| compound | symmetry | case | observed | method | remark | surface formation energy [J m-2] |
|---|---|---|---|---|---|---|
| Ta<sub>4</sub>NiGa | P4/nbm | (111) slab, NM calculation | - | r2SCAN meta-GGA | - | 2.78 |
| Sc5Hf3N8 | R-3m | (01-12) surface | - | r2SCAN meta-GGA | - | 1.56 |
| TiZn<sub>2</sub> Laves phase | - | (20-23) slab | - | r2SCAN meta-GGA | - | 1.85 |
| palladinite (palladous oxide) | - | (100) slab | - | r2SCAN meta-GGA | - | 1.30 |
| Sm<sub>3</sub>Au<sub>3</sub>Bi<sub>4</sub> | I-43d | (211) slab | - | r2SCAN meta-GGA | may be polar | 0.84 |
| In<sub>3</sub>GaO<sub>6</sub> | Ia-3 | (111) slab | - | r2SCAN meta-GGA | - | 0.96 |
| BiCu<sub>3</sub>S<sub>4</sub> | Pmn2<sub>1</sub> | (210) slab | - | r2SCAN meta-GGA | - | 0.27 |
| HfNb6Mo2 | C2/m | (110) surface | - | r2SCAN meta-GGA | - | 2.51 |
| MnFeSi<sub>2</sub> | P2<sub>1</sub> | (10-2) slab | - | r2SCAN meta-GGA | - | 1.86 |
| Ti5NbC5 | C2/m | (20-1) surface | - | r2SCAN meta-GGA | - | 2.01 |
| RhPS | P2<sub>1</sub>3 | (110) slab | - | r2SCAN+rVV10 | - | 2.10 |
| Ni<sub>2</sub>MnGa | I4/mmm | (114) slab | - | r2SCAN meta-GGA | - | 2.00 |
| NiP<sub>3</sub> (nickel triphosphide) | Im-3 | (310) slab, NM calculation | - | r2SCAN meta-GGA | - | 0.97 |
| Tm<sub>2</sub>Ni<sub>3</sub>In<sub>5</sub> | Cmc2<sub>1</sub> | (010) slab, NM calculation | - | r2SCAN meta-GGA | - | 1.05 |
| body-centered cubic elemental tantalum | - | (100) slab | Ta (bcc, Im-3m): mean surface energy = 2.9 J/m² (best value, extrapolated to 0 K) | r2SCAN meta-GGA | - | 2.67 |
| ZrWO<sub>4</sub> | P-1 | (1-11) slab | - | r2SCAN meta-GGA | - | 1.31 |
| AgCdInS<sub>3</sub> | Cc | (010) slab | - | r2SCAN+rVV10 | - | 0.49 |
| Mg2Sn | P-62m | (21-31) surface | - | r2SCAN meta-GGA | - | 0.63 |
| half-Heusler lithium magnesium nitride | - | (110) slab | - | r2SCAN meta-GGA | - | 1.33 |
| Ga<sub>2</sub>SiSe | I-42d | (110) slab | - | r2SCAN+rVV10 | - | 0.84 |
| ErMg<sub>3</sub>Ni<sub>8</sub> | R3m | (01-15) slab, NM calculation | - | r2SCAN meta-GGA | - | 1.89 |
| Zr5CdPb3 | P63/mcm | (11-20) surface | - | r2SCAN meta-GGA | - | 1.34 |
| KNi<sub>2</sub>S<sub>2</sub> | I4/mmm | (102) slab | - | r2SCAN meta-GGA | - | 0.42 |
| La<sub>8</sub>Ge<sub>5</sub>Se | I-4 | (001) slab | - | r2SCAN meta-GGA | - | 0.90 |